SnZnTe2 (R3m) was studied in HSE06, where its effective mass of electrons equals 0.26 m_e. orthorhombic CaLuNO (Pmma) was studied in r²SCAN-L, where its effective mass of electrons equals 0.35 m_e. Within AM05, KRbSrZn2Se4 (Cm) is found to have an effective mass of electrons of 0.22 m_e. Within SCAN, monoclinic PbB₂SeS₃ (C2) (remark: doubtful) is found to have an effective mass of electrons of 1.08 m_e. Mg4SSe2Te (Pmm2) was studied in r2SCAN, where its effective mass of electrons equals 0.26 m_e. monoclinic CdIn₂Te₂Se₂ (C2) was studied in PBEsol, where its effective mass of electrons equals 0.09 m_e. tetragonal Sc₂GaAlN₄ (P4/mmm) was studied in HLE17, where its effective mass of electrons equals 0.31 m_e. triclinic Li₂AlGaS₃Se (P1) was studied in PBEsol, where its effective mass of electrons equals 0.37 m_e. Within AM05, KCuTe (Cmcm) is found to have an effective mass of electrons of 0.45 m_e. MgCu2GeTe4 (I-42m) was studied in HISS, where its effective mass of electrons equals 0.31 m_e. Within LDA+U, rhombohedral ZnHfO₃ (R-3) is found to have an effective mass of electrons of 0.40 m_e. Within HISS, monoclinic Mg₂SnPbS₂Se₂ (Cm) is found to have an effective mass of electrons of 0.30 m_e. BeZnTe2 (Pmn21) was studied in AM05, where its effective mass of electrons equals 0.39 m_e. Within MS0, orthorhombic Ga₅N₃O₃ (Pmm2) is found to have an effective mass of electrons of 0.23 m_e. Within HSE06, monoclinic La₂TaNbSe₈ (C2) is found to have an effective mass of electrons of 0.41 m_e. RbCdIrH6 (F-43m) was studied in revTPSS, where its effective mass of electrons equals 1.09 m_e. rhombohedral Cs₂I₅Cl (R-3m) was studied in PBEsol, where its effective mass of electrons equals 1.90 m_e. monoclinic Ag₂Na₃H₅ (C2/m) was studied in BEEF-vdW, where its effective mass of electrons equals 0.75 m_e. Within PBEsol+D3, orthorhombic Ba₃MgO₄ (Cmmm) is found to have an effective mass of electrons of 0.52 m_e. tetragonal Sr₂AlNbO₆ (strontium aluminum niobate) (P4/mmm) was studied in LDA, where its effective mass of electrons equals 0.39 m_e. Within r²SCAN+D3(BJ), trigonal SrPtTeO₆ (P312) is found to have an effective mass of electrons of 2.56 m_e. Within r²SCAN+D4, triclinic RbAuSe₂O₈ (P-1) (remark: doubtful) is found to have an effective mass of electrons of 3.48 m_e. tetragonal AgCuMgSiSe₄ (I-4) was studied in LDA, where its effective mass of electrons equals 0.09 m_e. Within r2SCAN, monoclinic Ba₂Al₃InSe₄Te₄ (Pm) is found to have an effective mass of electrons of 0.49 m_e.